B<sub>5</sub>AlAs<sub>2</sub>Sb<sub>4</sub> (P3m1)
functional: MACE-MPA-0 (machine-learned potential)
min. optical phonon freq. at Γ (imag. as negative): 37.73 cm⁻¹

antiferrodistortive strontium titanate
functional: rigid-ion Morse (force field)
remark: doubtful: the result may have an error that comes from the set-up or the analysis
min. optical phonon freq. at Γ (imag. as negative): 169.3 cm⁻¹

Lu<sub>2</sub>In (P6<sub>3</sub>/mmc)
functional: HSE
min. optical phonon freq. at Γ (imag. as negative): 49.03 cm⁻¹

TiAu2Cu (P4/mmm)
functional: GGA-PBEsol
min. optical phonon freq. at Γ (imag. as negative): 83.16 cm⁻¹

Se4O9 (R-3), -1% biaxial strain in the (0001) plane
functional: MACE-MPA-0+D3(BJ) (machine-learned potential)
min. optical phonon freq. at Γ (imag. as negative): 66.02 cm⁻¹

MgRuGa (Pmmm), +1.6% biaxial strain in the (100) plane
functional: vdW-DF-C09
min. optical phonon freq. at Γ (imag. as negative): 140.9 cm⁻¹

InAl<sub>3</sub>P<sub>2</sub>Sb<sub>2</sub> (R3m)
functional: HSE
min. optical phonon freq. at Γ (imag. as negative): 45.69 cm⁻¹

boron trichloride (BCl<sub>3</sub>) (P6<sub>3</sub>/m), at 4 GPa
functional: HSE06+D3
min. optical phonon freq. at Γ (imag. as negative): 63.60 cm⁻¹

orthorhombic Mo2MnVPt4 (Cmmm), on the lattice of Ta2MnVPt4
functional: SevenNet-l3i5 (machine-learned potential)
min. optical phonon freq. at Γ (imag. as negative): -47.20 cm⁻¹

gamma-GaSe (R3m), +3% shear strain between [11-20] and [1-100]
functional: PET-OMAD-S+D3(BJ) (machine-learned potential)
min. optical phonon freq. at Γ (imag. as negative): 49.51 cm⁻¹

L10 VPt, +1% biaxial strain in the (001) plane
functional: WC
min. optical phonon freq. at Γ (imag. as negative): 162.5 cm⁻¹

Cs<sub>2</sub>H<sub>2</sub>FBr<sub>3</sub> (Fmm2), on the lattice of Cs2H2FCl3
functional: optB88-vdW
min. optical phonon freq. at Γ (imag. as negative): -36.15 cm⁻¹

MnNi4 (Immm)
functional: MACE-MPA-0 (machine-learned potential)
min. optical phonon freq. at Γ (imag. as negative): 110.5 cm⁻¹

Sb<sub>2</sub>O<sub>2</sub>Te (I4/mmm)
functional: r²SCAN
min. optical phonon freq. at Γ (imag. as negative): -113.7 cm⁻¹

silver hexafluoroantimonate (AgSbF<sub>6</sub>) (R-3)
functional: r²SCAN
remark: doubtful: it relaxed to a cell whose proportions differ from the given one's by over 8%
min. optical phonon freq. at Γ (imag. as negative): 75.80 cm⁻¹

CsAuS (Cmcm)
functional: GGA-PBEsol
min. optical phonon freq. at Γ (imag. as negative): 24.20 cm⁻¹
average electronic part of the relative permittivity: 4.599
isotropically averaged refractive index n(λ → ∞): 2.144

ScIrGa<sub>2</sub> (Cmcm), at 4.5 GPa
functional: r²SCAN
min. optical phonon freq. at Γ (imag. as negative): 64.35 cm⁻¹

Mg<sub>2</sub>ScZn<sub>6</sub> (P6/mmm)
functional: GGA-PBEsol
min. optical phonon freq. at Γ (imag. as negative): 78.25 cm⁻¹

silicon carbide (SiC) (Imm2), at 5 GPa
functional: MEAM (force field)
min. optical phonon freq. at Γ (imag. as negative): 346.1 cm⁻¹

Y<sub>2</sub>In (P6<sub>3</sub>/mmc), +2.4% uniaxial strain along [1-100], other dimensions held
functional: GGA-PBEsol
min. optical phonon freq. at Γ (imag. as negative): 64.09 cm⁻¹

Ga<sub>2</sub>AlPAs<sub>2</sub> (I-4m2), -0.8% biaxial strain in the (001) plane
functional: r²SCAN
min. optical phonon freq. at Γ (imag. as negative): 83.00 cm⁻¹
lattice thermal conductivity (κ<sub>xx</sub> + κ<sub>yy</sub> + κ<sub>zz</sub>)/3 at 300 K: 46.58 W/m-K
300 K lattice thermal conductivity (LTC) transverse to the c axis: 51.54 W/m-K
mean κ<sub>lat</sub> of the monoisotopic crystal at T = 300 K: 47.85 W/m-K

ZrSnSSe<sub>3</sub> (P3m1), at 1.5 GPa
functional: r2SCAN+rVV10
min. optical phonon freq. at Γ (imag. as negative): 29.07 cm⁻¹

rhombohedral RbLi2YCl6 (R-3), at 6 GPa
functional: r²SCAN
min. optical phonon freq. at Γ (imag. as negative): 51.46 cm⁻¹
average electronic part of the relative permittivity: 2.755
isotropically averaged refractive index n(λ → ∞): 1.660
signed birefringence (n<sub>ε</sub> − n<sub>ω</sub>): -0.076

Ag<sub>2</sub>CdHfSe<sub>2</sub>Te<sub>2</sub> (Fmm2)
functional: BEEF-vdW
min. optical phonon freq. at Γ (imag. as negative): 25.22 cm⁻¹

Pb5SeTe4 (C2/m), +3% biaxial strain in the (010) plane, other dimensions held
functional: GGA-PBEsol
min. optical phonon freq. at Γ (imag. as negative): -33.60 cm⁻¹

inverse perovskite Sr<sub>3</sub>PbO, +2% biaxial strain in the (110) plane
functional: PET-OMAD-S (machine-learned potential)
min. optical phonon freq. at Γ (imag. as negative): 60.65 cm⁻¹

NaLi<sub>3</sub>B<sub>2</sub>F<sub>10</sub> (C2/m), -0.5% biaxial strain in the (001) plane
functional: GGA-PBEsol
min. optical phonon freq. at Γ (imag. as negative): -80.87 cm⁻¹

copper(III) fluoride (CuF<sub>3</sub>) (C2/m)
functional: HSE06+D3(BJ)
min. optical phonon freq. at Γ (imag. as negative): 168.5 cm⁻¹

Zr<sub>2</sub>Co (I4/mcm)
functional: PET-OMat-S (machine-learned potential)
min. optical phonon freq. at Γ (imag. as negative): 97.19 cm⁻¹

wurtzite cadmium telluride, +1% uniaxial strain along [0001], other dimensions held
functional: HSE
min. optical phonon freq. at Γ (imag. as negative): 31.35 cm⁻¹

Li<sub>2</sub>AgSn (F-43m)
functional: PET-MAD-S 1.6 (machine-learned potential)
min. optical phonon freq. at Γ (imag. as negative): 124.0 cm⁻¹

Sc3CuO6 (P-1), +3% biaxial strain in the (010) plane
functional: r²SCAN
min. optical phonon freq. at Γ (imag. as negative): 154.1 cm⁻¹